We ran TPSS on GeLiP (No. 160) and found that its harmonic mean of the directional hole effective masses is 0.442 m_0.
When cubic potassium hexabromotellurate (under uniaxial strain of -3% in the [001] direction, other dimensions fixed) is calculated with DFT (PBEsol), the harmonic mean of the directional hole effective masses is 1.133 m_0, the total energy per atom referenced to zero strain is 2.033 meV/atom and the tension-positive uniaxial stress is -0.674 GPa.